Relaxed structures from a DFT study of Al(CH3)2 adsorbed on Al/Ir-terminated IrAl(110) precovered with 2.9 PF3 per nm²

They can include metastable forms and reference structures, such as a clean host or a free molecule. Learned potentials proposed many of the starting structures, and made any amorphous part.

A slab (Al33C2F9H6Ir32P3), relaxed in rev-vdW-DF2 with the first 32 atoms held:
85
Lattice="10.4141 0 0 -3.4714 9.8185 0 0 0 25" pbc="T T F"
Ir 0.868 1.227 6
Al 3.471 1.227 6
Ir 6.075 1.227 6
Al 8.678 1.227 6
Al 0 3.682 6
Ir 2.603 3.682 6
Al 5.207 3.682 6
Ir 7.81 3.682 6
Ir -0.868 6.136 6
Al 1.736 6.136 6
Ir 4.339 6.136 6
Al 6.943 6.136 6
Al -1.736 8.591 6
Ir 0.868 8.591 6
Al 3.471 8.591 6
Ir 6.075 8.591 6
Al 0 0 8.126
Ir 2.603 0 8.126
Al 5.207 0 8.126
Ir 7.81 0 8.126
Ir -0.868 2.455 8.126
Al 1.736 2.455 8.126
Ir 4.339 2.455 8.126
Al 6.943 2.455 8.126
Al -1.736 4.909 8.126
Ir 0.868 4.909 8.126
Al 3.471 4.909 8.126
Ir 6.075 4.909 8.126
Ir -2.603 7.364 8.126
Al 0 7.364 8.126
Ir 2.603 7.364 8.126
Al 5.207 7.364 8.126
Ir 0.878 1.222 10.183
Ir 7.793 3.697 10.198
Ir 4.358 6.122 10.198
Ir 0.868 8.594 10.19
Al 3.48 1.23 10.276
Ir 6.077 1.219 10.266
Al 8.692 1.233 10.259
Al -0.01 3.676 10.26
Ir 2.59 3.689 10.267
Al 5.191 3.663 10.292
Ir -0.866 6.134 10.276
Al 1.744 6.149 10.265
Al 6.947 6.141 10.269
Al -1.727 8.594 10.26
Al 3.471 8.574 10.264
Ir 6.079 8.589 10.271
Ir -0.854 2.458 12.266
Ir 6.049 4.871 12.341
Ir 2.616 7.363 12.274
Ir -0.864 9.811 12.27
Al 0.034 0.058 12.418
Al 1.731 2.401 12.392
Al 7.017 2.43 12.37
Al 8.621 4.86 12.437
Al 3.48 4.955 12.417
Al 5.198 7.285 12.444
Al 0.064 7.393 12.421
Al 1.71 9.766 12.449
Ir 4.378 2.387 12.527
Ir 0.871 4.881 12.504
Ir -2.57 7.378 12.5
Ir 4.371 9.775 12.496
Al 5.572 3.759 14.407
P -2.441 7.674 14.644
H 2.784 1.815 14.714
C 3.771 2.295 14.675
P 0.672 4.771 14.654
P 4.225 9.719 14.653
H 4.43 1.638 15.258
H 3.606 3.226 15.263
F -0.752 4.945 15.343
F -2.984 9.016 15.303
F 6.29 0.104 15.374
F 1.048 3.447 15.442
F -1.032 7.709 15.372
F 4.624 8.407 15.447
F 8.499 0.931 15.537
F 1.467 5.771 15.581
F 7.258 6.678 15.636
C 6.218 3.665 16.249
H 7.283 3.936 16.279
H 6.094 2.667 16.694
H 5.677 4.388 16.882

A slab (Al33C2F9H6Ir32P3), relaxed in rev-vdW-DF2 with the first 32 atoms held:
85
Lattice="10.4141 0 0 -3.4714 9.8185 0 0 0 25" pbc="T T F"
Ir 0.868 1.227 6
Al 3.471 1.227 6
Ir 6.075 1.227 6
Al 8.678 1.227 6
Al 0 3.682 6
Ir 2.603 3.682 6
Al 5.207 3.682 6
Ir 7.81 3.682 6
Ir -0.868 6.136 6
Al 1.736 6.136 6
Ir 4.339 6.136 6
Al 6.943 6.136 6
Al -1.736 8.591 6
Ir 0.868 8.591 6
Al 3.471 8.591 6
Ir 6.075 8.591 6
Al 0 0 8.126
Ir 2.603 0 8.126
Al 5.207 0 8.126
Ir 7.81 0 8.126
Ir -0.868 2.455 8.126
Al 1.736 2.455 8.126
Ir 4.339 2.455 8.126
Al 6.943 2.455 8.126
Al -1.736 4.909 8.126
Ir 0.868 4.909 8.126
Al 3.471 4.909 8.126
Ir 6.075 4.909 8.126
Ir -2.603 7.364 8.126
Al 0 7.364 8.126
Ir 2.603 7.364 8.126
Al 5.207 7.364 8.126
Ir 0.827 1.261 10.233
Ir 6.029 1.255 10.228
Ir 2.644 3.648 10.228
Ir 7.833 3.665 10.242
Ir -0.914 6.17 10.233
Ir 4.316 6.152 10.242
Ir 0.914 8.564 10.233
Ir 6.122 8.559 10.233
Al 3.466 1.219 10.277
Al 8.668 1.212 10.261
Al 0.005 3.703 10.259
Al 5.202 3.674 10.282
Al 1.724 6.121 10.261
Al 6.941 6.133 10.267
Al -1.722 8.611 10.256
Al 3.489 8.603 10.259
Ir 0.856 4.916 12.264
Ir 6.05 4.873 12.335
Ir -0.871 9.813 12.263
Ir 4.349 9.809 12.264
Al 5.226 0.004 12.424
Al 6.945 2.411 12.389
Al 1.733 2.474 12.423
Al 3.43 4.896 12.389
Al 8.669 4.9 12.432
Al -0.008 7.358 12.416
Al 5.201 7.351 12.432
Al 6.94 9.809 12.416
Ir -0.863 2.454 12.497
Ir -2.599 7.371 12.513
Ir 2.601 7.368 12.496
Ir 4.3 2.398 12.588
Al 5.362 3.9 14.408
H 3.254 0.926 14.668
C 3.89 1.826 14.7
P 9.536 2.377 14.656
P 2.533 7.327 14.655
P -2.604 7.363 14.678
H 4.782 1.537 15.278
H 3.319 2.573 15.274
F -0.368 1.081 15.414
F 1.141 7.373 15.413
F 8.167 2.515 15.454
F -0.06 3.427 15.503
F -2.045 6.106 15.467
F 3.121 6.082 15.453
F 6.439 7.473 15.467
F 3.249 8.448 15.504
F -1.823 8.466 15.492
C 5.486 4.073 16.348
H 6.102 4.945 16.61
H 5.946 3.181 16.799
H 4.492 4.207 16.8

A slab (Al33C2F9H6Ir32P3), relaxed in rev-vdW-DF2 with the first 32 atoms held:
85
Lattice="10.4141 0 0 -3.4714 9.8185 0 0 0 25" pbc="T T F"
Ir 0.868 1.227 6
Al 3.471 1.227 6
Ir 6.075 1.227 6
Al 8.678 1.227 6
Al 0 3.682 6
Ir 2.603 3.682 6
Al 5.207 3.682 6
Ir 7.81 3.682 6
Ir -0.868 6.136 6
Al 1.736 6.136 6
Ir 4.339 6.136 6
Al 6.943 6.136 6
Al -1.736 8.591 6
Ir 0.868 8.591 6
Al 3.471 8.591 6
Ir 6.075 8.591 6
Al 0 0 8.126
Ir 2.603 0 8.126
Al 5.207 0 8.126
Ir 7.81 0 8.126
Ir -0.868 2.455 8.126
Al 1.736 2.455 8.126
Ir 4.339 2.455 8.126
Al 6.943 2.455 8.126
Al -1.736 4.909 8.126
Ir 0.868 4.909 8.126
Al 3.471 4.909 8.126
Ir 6.075 4.909 8.126
Ir -2.603 7.364 8.126
Al 0 7.364 8.126
Ir 2.603 7.364 8.126
Al 5.207 7.364 8.126
Ir 0.827 1.261 10.233
Ir 6.029 1.254 10.228
Ir 2.644 3.648 10.228
Ir 7.833 3.665 10.242
Ir -0.914 6.17 10.233
Ir 4.316 6.152 10.242
Ir 0.914 8.563 10.233
Ir 6.122 8.559 10.233
Al 3.465 1.219 10.277
Al 8.668 1.212 10.261
Al 0.005 3.703 10.259
Al 5.202 3.674 10.282
Al 1.724 6.121 10.261
Al 6.94 6.133 10.267
Al -1.722 8.611 10.256
Al 3.489 8.602 10.259
Ir 0.855 4.915 12.264
Ir 6.05 4.873 12.335
Ir -0.871 9.813 12.263
Ir 4.349 9.809 12.264
Al 5.226 0.004 12.424
Al 6.944 2.411 12.389
Al 1.733 2.474 12.424
Al 3.429 4.896 12.389
Al 8.669 4.899 12.432
Al -0.008 7.358 12.416
Al 5.201 7.351 12.432
Al 6.939 9.809 12.416
Ir -0.863 2.454 12.496
Ir -2.599 7.371 12.513
Ir 2.601 7.368 12.496
Ir 4.3 2.398 12.588
Al 5.361 3.9 14.408
H 3.259 0.922 14.668
C 3.894 1.823 14.7
P 9.534 2.376 14.655
P 2.533 7.324 14.655
P -2.604 7.364 14.678
H 4.788 1.534 15.276
H 3.323 2.568 15.276
F -0.358 1.085 15.414
F 1.142 7.389 15.414
F 8.162 2.498 15.451
F -0.075 3.434 15.505
F -2.044 6.107 15.467
F 3.104 6.071 15.451
F 6.439 7.472 15.467
F 3.264 8.435 15.505
F -1.824 8.467 15.492
C 5.483 4.075 16.348
H 6.094 4.951 16.61
H 5.948 3.186 16.799
H 4.488 4.203 16.8

A slab (Al33C2F9H6Ir32P3), relaxed in rev-vdW-DF2 with the first 32 atoms held:
85
Lattice="10.4141 0 0 -3.4714 9.8185 0 0 0 25" pbc="T T F"
Ir 0.868 1.227 6
Al 3.471 1.227 6
Ir 6.075 1.227 6
Al 8.678 1.227 6
Al 0 3.682 6
Ir 2.603 3.682 6
Al 5.207 3.682 6
Ir 7.81 3.682 6
Ir -0.868 6.136 6
Al 1.736 6.136 6
Ir 4.339 6.136 6
Al 6.943 6.136 6
Al -1.736 8.591 6
Ir 0.868 8.591 6
Al 3.471 8.591 6
Ir 6.075 8.591 6
Al 0 0 8.126
Ir 2.603 0 8.126
Al 5.207 0 8.126
Ir 7.81 0 8.126
Ir -0.868 2.455 8.126
Al 1.736 2.455 8.126
Ir 4.339 2.455 8.126
Al 6.943 2.455 8.126
Al -1.736 4.909 8.126
Ir 0.868 4.909 8.126
Al 3.471 4.909 8.126
Ir 6.075 4.909 8.126
Ir -2.603 7.364 8.126
Al 0 7.364 8.126
Ir 2.603 7.364 8.126
Al 5.207 7.364 8.126
Ir 0.905 1.202 10.236
Ir 6.127 1.194 10.234
Ir 2.599 3.681 10.194
Ir 7.774 3.709 10.236
Ir -0.867 6.132 10.194
Al 1.744 6.148 10.238
Ir 4.381 6.104 10.227
Ir 0.823 8.62 10.227
Ir 6.026 8.63 10.234
Al 3.486 1.238 10.268
Al 8.697 1.253 10.29
Al 0.001 3.683 10.274
Al 5.2 3.663 10.27
Al 6.948 6.154 10.268
Al -1.752 8.578 10.27
Al 3.457 8.571 10.279
Ir 4.348 2.441 12.273
Ir -0.821 2.521 12.331
Ir 0.876 4.921 12.304
Ir 2.582 7.334 12.266
Ir 7.795 7.368 12.273
Al -0.003 0.045 12.437
Al 6.986 2.466 12.437
Al 5.192 7.354 12.415
Al 1.731 9.802 12.415
Ir 7.811 0.001 12.519
Al 1.762 2.463 12.486
Al -1.737 4.937 12.486
Al 3.403 4.888 12.469
Ir 6.049 4.896 12.497
Al 0.002 7.293 12.469
Ir -0.872 9.79 12.497
Al 0.1 3.827 14.531
P 5.78 4.797 14.65
P -0.874 9.505 14.65
P 4.291 9.751 14.689
H 2.417 2.647 15.212
F 4.307 4.741 15.241
H -1.783 5.625 15.2
F -0.433 8.099 15.241
F 6.379 0.037 15.446
F 4.829 8.473 15.446
F 8.538 1.011 15.537
F 6.347 3.571 15.469
F -2.22 9.628 15.469
F 3.514 0.561 15.579
F 6.296 5.954 15.579
C 1.506 3.042 15.682
C -1.108 4.899 15.676
H 1.094 2.262 16.343
H 1.834 3.879 16.325
H 8.706 4.255 16.339
H -0.428 5.491 16.315

A slab (Al33C2F9H6Ir32P3), relaxed in rev-vdW-DF2 with the first 32 atoms held:
85
Lattice="10.4141 0 0 -3.4714 9.8185 0 0 0 25" pbc="T T F"
Ir 0.868 1.227 6
Al 3.471 1.227 6
Ir 6.075 1.227 6
Al 8.678 1.227 6
Al 0 3.682 6
Ir 2.603 3.682 6
Al 5.207 3.682 6
Ir 7.81 3.682 6
Ir -0.868 6.136 6
Al 1.736 6.136 6
Ir 4.339 6.136 6
Al 6.943 6.136 6
Al -1.736 8.591 6
Ir 0.868 8.591 6
Al 3.471 8.591 6
Ir 6.075 8.591 6
Al 0 0 8.126
Ir 2.603 0 8.126
Al 5.207 0 8.126
Ir 7.81 0 8.126
Ir -0.868 2.455 8.126
Al 1.736 2.455 8.126
Ir 4.339 2.455 8.126
Al 6.943 2.455 8.126
Al -1.736 4.909 8.126
Ir 0.868 4.909 8.126
Al 3.471 4.909 8.126
Ir 6.075 4.909 8.126
Ir -2.603 7.364 8.126
Al 0 7.364 8.126
Ir 2.603 7.364 8.126
Al 5.207 7.364 8.126
Ir 0.912 1.192 10.236
Ir 6.09 1.217 10.2
Ir 2.556 3.713 10.226
Ir 7.763 3.713 10.236
Ir -0.822 6.102 10.226
Ir 4.385 6.108 10.236
Ir 0.825 8.624 10.234
Ir 6.059 8.602 10.201
Al 3.483 1.246 10.27
Al 8.685 1.236 10.265
Al -0.014 3.662 10.27
Al 5.193 3.669 10.271
Al 1.751 6.158 10.267
Al 6.956 6.155 10.271
Al -1.745 8.573 10.272
Al 3.467 8.585 10.265
Ir -0.867 2.451 12.273
Ir 4.334 2.463 12.273
Ir -2.595 7.362 12.274
Ir 2.608 7.374 12.269
Ir 7.814 0.011 12.368
Al 1.74 2.441 12.422
Al 3.46 4.912 12.414
Al 8.667 4.908 12.425
Al 0.005 7.352 12.417
Al 5.248 0.025 12.455
Al 6.935 2.414 12.451
Ir 0.864 4.904 12.503
Ir 6.071 4.912 12.508
Al 5.215 7.416 12.465
Ir -0.863 9.813 12.507
Al 6.904 9.795 12.457
P 0.818 4.8 14.67
P 5.963 4.886 14.672
P -0.859 9.705 14.672
Al 7.79 0.12 14.851
H 9.587 1.971 15.303
F 1.395 3.52 15.403
F -0.569 4.853 15.428
F 4.581 5.169 15.395
H 2.355 8.287 15.383
F -0.376 8.377 15.389
F 1.264 0.05 15.479
F 3.48 0.896 15.516
F 6.319 3.567 15.469
F 1.565 5.877 15.537
F 6.836 5.883 15.524
C 8.867 1.394 15.899
C 3.204 8.723 15.927
H 3.824 7.874 16.271
H 8.196 2.11 16.404
H 9.422 0.866 16.693
H 2.825 9.227 16.831

A slab (Al32F9Ir32P3), relaxed in rev-vdW-DF2 with the first 32 atoms held:
76
Lattice="10.4141 0 0 -3.4714 9.8185 0 0 0 25" pbc="T T F"
Ir 0.868 1.227 6
Al 3.471 1.227 6
Ir 6.075 1.227 6
Al 8.678 1.227 6
Al 0 3.682 6
Ir 2.603 3.682 6
Al 5.207 3.682 6
Ir 7.81 3.682 6
Ir -0.868 6.136 6
Al 1.736 6.136 6
Ir 4.339 6.136 6
Al 6.943 6.136 6
Al -1.736 8.591 6
Ir 0.868 8.591 6
Al 3.471 8.591 6
Ir 6.075 8.591 6
Al 0 0 8.126
Ir 2.603 0 8.126
Al 5.207 0 8.126
Ir 7.81 0 8.126
Ir -0.868 2.455 8.126
Al 1.736 2.455 8.126
Ir 4.339 2.455 8.126
Al 6.943 2.455 8.126
Al -1.736 4.909 8.126
Ir 0.868 4.909 8.126
Al 3.471 4.909 8.126
Ir 6.075 4.909 8.126
Ir -2.603 7.364 8.126
Al 0 7.364 8.126
Ir 2.603 7.364 8.126
Al 5.207 7.364 8.126
Al 3.472 1.228 10.249
Ir 6.079 1.225 10.196
Ir 0.823 1.262 10.232
Ir 7.855 3.647 10.232
Ir 2.6 3.684 10.196
Ir -0.915 6.169 10.232
Ir 4.292 6.167 10.232
Ir 0.915 8.561 10.232
Ir 6.121 8.558 10.233
Al 8.672 1.211 10.274
Al 0.009 3.701 10.273
Al 5.208 3.682 10.25
Al 1.722 6.125 10.274
Al 6.926 6.113 10.277
Al -1.718 8.616 10.274
Al 3.487 8.606 10.273
Ir 2.63 0.038 12.263
Ir 4.339 2.454 12.27
Ir 0.863 4.919 12.279
Ir 6.052 4.877 12.267
Ir 4.351 9.817 12.279
Al 0.021 0 12.418
Al 8.664 4.896 12.418
Al 5.199 7.346 12.42
Al -0.008 7.383 12.417
Al 5.21 0.046 12.487
Al 6.896 2.44 12.482
Ir -0.864 2.455 12.503
Al 1.778 2.473 12.487
Al 3.473 4.86 12.482
Ir 2.602 7.366 12.503
Ir 7.809 7.363 12.504
P 9.523 2.403 14.673
P 2.55 7.319 14.672
P 7.768 7.295 14.675
F 9.931 1.075 15.428
F -2.052 6.04 15.432
F 1.156 7.348 15.421
F 6.381 7.339 15.433
F 8.176 2.665 15.456
F 0.019 3.393 15.492
F 3.161 6.089 15.452
F -1.916 8.408 15.512
F 3.252 8.459 15.5
